Simulation summary

[r2SCAN] La₂Nb₂O₅S₂ (I4/mmm), neutral S vacancy, 33-atom cell, chemical potentials of the pure elements: ΔE_f = 4.2 eV